DFT results

## SiH3(NMe2) adsorbed on bare RuO2(110), coverage 0.85 per nm², intact
rev-vdW-DF2 results
remark: at best metastable, as a reacted form is lower in r2SCAN+rVV10
shortest bond from adsorbate H to surface Ru: 1.87 Å